Calculated properties

When a carbon dopant on a nitrogen site (C<sub>N</sub>) (site 2 of 4) in monoclinic GeSi<sub>2</sub>N<sub>4</sub> (space group P2<sub>1</sub>/m, monoclinic) (12.5% C doping) is calculated with DFT (PBEsol), the net magnetic moment of the simulation cell (spin only) is 0.991 μ_B and the maximum spin magnetic moment on a single atom is 0.529 μ_B.
When a zinc-blende GaN(110) slab (9.5-Å-thick slab) is calculated with DFT-LDA, the ionization energy is 6.12 eV. As measured, GaN (P63mc) has an ionisation energy of 7.5 eV (p-type; sum of electron affinity and band gap).
When N substituting for P in Al4PAs2Sb (space group P-42m) (1 in 8) is calculated with PBE+D3(BJ) (remark: doubtful: it includes the strain energy of another functional's geometry), the substitutional energy is 0.14 eV.
We ran r2SCAN meta-GGA on a neutral phosphorus antisite on the selenium site (P<sub>Se</sub>) (4-fold site) in monoclinic NaPSe<sub>2</sub> (space group C2/m, monoclinic) (supercell of 32 atoms) and found that its net magnetic moment of the simulation cell (spin only) is 1 μ_B and its maximum spin magnetic moment on a single atom is 0.164 μ_B.
When a theta-Al<sub>2</sub>O<sub>3</sub>(001) slab (22.0-Å-thick slab) is calculated with DFT (PBE), the electron affinity (EA) is 3.72 eV. As measured, Al2O3 (phase not stated) has an electron affinity of 1.92 eV.
We ran DFT (PBEsol) on Mg2SO (space group P4/mmm) (remark: doubtful: the cell and its end members may not have kept one structure) and found that its mixing energy relative to MgO and MgS in the Fm-3m structure is 373.3 meV atom⁻¹.
When a L12 Ni<sub>3</sub>Mn(111) slab (4.0-Å-thick slab) is calculated with PW91, the net spin moment is 1.41 μ_B/atom.
We ran vdW-DF on a vacancy-ordered double perovskite Rb<sub>2</sub>PdCl<sub>6</sub>(111) slab (11.4-Å-thick slab) and found that its theoretical minimum direct energy gap is 1.324 eV.
We ran DFT-LDA on neutral interstitial fluorine (F<sub>i</sub>) in rhombohedral Si<sub>3</sub>C<sub>2</sub> (space group R-3m, rhombohedral) (supercell of 40 atoms) and found that its DOS within ~0.4 eV of E<sub>F</sub> is 0.099 states/eV per atom.
We ran DFT (PBE) on an orthorhombic TiNiSi(100) slab (space group Pnma, orthorhombic) (9.2-Å-thick slab) and found that its E<sub>vac</sub> − E<sub>F</sub> is 4.70 eV.
We ran rigid-ion Morse (force field) on monoclinic Mg<sub>4</sub>Zn<sub>3</sub>O<sub>7</sub> (space group C2/m, monoclinic) and found that its average volume per atom is 9.3 Å^3/atom.
We ran r2SCAN meta-GGA on B substituting for C (site 2 of 2) in 4H-SiC (space group P63mc) (1 in 16) and found that its lattice parameter a is 3.086 Å, its lattice parameter c is 10.16 Å, its average of the 4 shortest interatomic distances from the doping site is 1.944 Å and its ΔV/V (per-atom volumes) is 1.422 %.
When a neutral oxygen vacancy (V<sub>O</sub>) (site 2 of 8) in monoclinic Mg<sub>2</sub>GaAl<sub>3</sub>O<sub>8</sub> (space group Cm, monoclinic) (pure-element reservoirs, 28-atom supercell) is calculated with TPSS (remark: doubtful: it includes the strain energy of another functional's geometry), the E<sub>form</sub> is 4.42 eV.
We ran DFT (PBE) on a (0001) film of Co (about 14 Å thick, with Fe for the outermost Co) and found that its net spin moment is 1.93 μ_B/atom.
We ran EAM (force field) on rhombohedral Pt<sub>2</sub>Cu<sub>3</sub> (space group R-3m, rhombohedral) and found that its elastic constant C<sub>44</sub> is 40.58 GPa.
We ran r²SCAN+D3(BJ) on trigonal Si<sub>3</sub>GeO<sub>8</sub> (space group P3m1, trigonal) and found that its average volume per atom is 17.7 Å^3/atom.
We ran LDA (VWN) on ScSbSTe2 (space group R3m) and found that its electronic DOS g(E<sub>F</sub>) is 0.009 states/eV per atom.
When rhombohedral MgZn<sub>4</sub>S<sub>5</sub> (space group R3m, rhombohedral) is calculated with DFT (PBE), the CBM effective mass is 0.18 m0.
We ran revPBE on hexagonal TaCuS<sub>2</sub> (space group P6<sub>3</sub>mc, hexagonal) and found that its DOS within ~0.4 eV of E<sub>F</sub> is 0.041 states/eV per atom.
We ran HSE06+D3(BJ) on an orthorhombic Al<sub>5</sub>PAs<sub>4</sub>(100) slab (space group Imm2, orthorhombic) (8.0-Å-thick slab) and found that its theoretical minimum direct energy gap is 1.905 eV.
We ran PBE+D3(BJ) on an ultrathin sheet of monoclinic TiSnS<sub>2</sub>Se<sub>2</sub> (space group P2/m, monoclinic) (1 monolayer) and found that its ΔH<sub>f</sub> is -0.69 eV per atom.
When an orthorhombic MnP(100) slab (space group Pnma, orthorhombic) (5.1-Å-thick slab) is calculated with DFT (PBEsol), the E<sub>vac</sub> − E<sub>F</sub> is 4.93 eV.
We ran DFT (PBE) on the (010) surface of Ag2S (space group Cmcm) (11.1 Å film) and found that its theoretical minimum direct energy gap is 1.393 eV. In experiments on bulk Ag2S (α, acanthite, P21/c), the band gap is 0.9 eV (300 K, direct).
When a neutral germanium vacancy (V<sub>Ge</sub>) (site 4 of 5) in monoclinic PbSi<sub>4</sub>Ge<sub>5</sub> (space group Cm, monoclinic) (pure-element reservoirs, 30-atom supercell) is calculated with DFT (PBEsol), the E<sub>form</sub> is 2.36 eV.